DFT results

| compound | space group | system | method | ΔE_sub [eV] |
|---|---|---|---|---|
| La3AgO6 | P2/m | Lu substituting for La (6-fold site), 1 in 12 | r2SCAN+D3(BJ) | 0.10 |